Simulation summary

CdSn3Te4 (#123) | TM (remark: doubtful: it includes the strain energy of another functional's geometry) | ΔH_f: -0.29 eV atom⁻¹
LaPtZn (#187) | r2SCAN | ΔH_f: -0.94 eV atom⁻¹
BaLiCuSi (#160) | r2SCAN | ΔH_f: -0.32 eV atom⁻¹
NbCu5 (#65) | r2SCAN | ΔH_f: 0.11 eV atom⁻¹
Sr2AuP (#160) | r2SCAN | ΔH_f: -1.01 eV atom⁻¹
BaAl2As2 (R-3m) | MACE-MPA-0 (machine-learned potential) | ΔH_f: -0.60 eV atom⁻¹
Ag3Cu (#139) | LDA | ΔH_f: 0.07 eV atom⁻¹
LaCu (#194) | PBEsol | ΔH_f: -0.03 eV atom⁻¹
Sc3Li2Zn (P4/mmm) | vdW-DF-cx (remark: doubtful: it includes the strain energy of another functional's geometry) | ΔH_f: 0.03 eV atom⁻¹
ordered MnSb0.2As0.8 (#71) | AM05 (remark: doubtful: it includes the strain energy of another functional's geometry) | ΔH_f: 0.10 eV atom⁻¹
Cs2RuBr2Cl4 (#139) | PBEsol | ΔH_f: -1.28 eV atom⁻¹
MgLaRhGe2 (#119) | LDA | ΔH_f: -0.76 eV atom⁻¹
InGa3P3As (#8) | LDA | ΔH_f: -0.32 eV atom⁻¹
ThCr2Si2-type SrRh2As2 | SevenNet-0 (machine-learned potential) | ΔH_f: -0.81 eV atom⁻¹
Nb3TiRh2 (#99) | LDA | ΔH_f: -0.30 eV atom⁻¹
Mg2Au4SeS7 (#1) | PBEsol | ΔH_f: -0.45 eV atom⁻¹